First-principles data

Q: What does DFT-r2SCAN give for Tl3SnS4 in I-43m?
A: The formation energy is -0.40 eV/atom.

Task: estimate the r2SCAN+U result for Ba2NiRuO6 in C2/m.
Answer: formation energy -2.09 eV/atom